Computed values

compound & symmetry & case & method & remark & result \\
\hline
Co2Ag2Cu & C2/m & (001) surface, 11.0 Å film & HSE12s & - & density of states N(E) averaged over approximately EF ± 0.2 eV 0.254 states/eV per atom; spin polarization near the Fermi level -7.88 %; highest spin magnetic moment among all atomic sites 2.407 Bohr magnetons \\
Ru2PdNiSiGe3 & Cm & - & PET-OMat-S (machine-learned potential) & - & speed of sound (shear waves, polycrystal) 2.732 km/s; θD^el 371.2 K \\
BaAg2SnSe3Te & P1 & Hg substituting for Ag (site 1 of 2), 1 in 8 & DFT-PBEsol & - & unit-cell edge length a 6.616 Å; lattice parameter b 6.631 Å; lattice constant c 6.763 Å; mean distance between the dopant and its 5 nearest neighbours 2.945 Å; volumetric strain based on volume per atom 0.479 % \\
Sr2RhGa6 & - & (10-10) film, about 10 Å thick (on the ordered crystal's own axes), with Al for the outermost Ga & DFT-r2SCAN & - & vacuum work function 2.7 eV \\
Y2Ir3Ga & P6_3/mmc & substitutional Si on the Ga site (Si_Ga), 1 in 6 & DFT-r2SCAN & - & density of states N(E) averaged over approximately EF ± 0.4 eV 0.539 states/eV per atom \\
Mo4Se3Te5 & Pm & substitutional Al on the Mo site (Al_Mo) (site 4 of 4), 25% Al & rev-vdW-DF2 & doubtful: the moment doesn't fit the electron count, so bands are partly filled on this k-mesh & computed energy of the lowest unoccupied state relative to the highest occupied state 0.000 eV \\
Hf2PdNiSi2 & R3m & - & DFT-HSE06 & doubtful & electron band mass 0.57 m_0 \\
IrRhPt4Al8 & P2/m & - & DFT-PBEsol & - & incompressibility 178 GPa \\
Pt2Si & P-62m & substitutional Ni on the Pt site (Ni_Pt) (11-fold site), 16.7% Ni & DFT (LDA) & - & density of states N(E) averaged over approximately EF ± 0.4 eV 0.266 states/eV per atom \\
ZrAlMoN3 & I4mm & - & DFT-PBEsol & - & volume 10 Å^3/atom \\
Mg2Cd3STe4 & Imm2 & (100)-oriented surface, 6.7 Å film & HSEsol & - & computed E_gap 2.7 eV \\
Sc6Ag5Sn & - & film, in (001) orientation,, about 7 Å thick ({110} on the underlying cubic axes), with Cu for the outermost Ag & DFT-PBEsol & doubtful & density of states N(E) averaged over approximately EF ± 0.2 eV 1.249 states/eV per atom \\
Sb2SnSe5 & P1 & neutral Sb vacancy (V_Sb) (site 1 of 2), 32-atom cell & r2SCAN+rVV10 & - & total magnetic moment per cell 1 Bohr magnetons; highest spin magnetic moment among all atomic sites 0.343 Bohr magnetons \\
Mg2Cu3Ga & P6_3/mmc & substitutional Sn on the Ga site (Sn_Ga), 25% Sn & DFT-PBEsol & doubtful & density of states N(E) averaged over approximately EF ± 0.4 eV 0.282 states/eV per atom \\
PtGaGe & F-43m & - & DFT-PBEsol & - & incompressibility 131 GPa \\
MgHf4Zr5 & P4/mmm & (101)-oriented surface, 9.3 Å film & r2SCAN+rVV10+SOC & - & density of states N(E) averaged over approximately EF ± 0.2 eV 1.283 states/eV per atom \\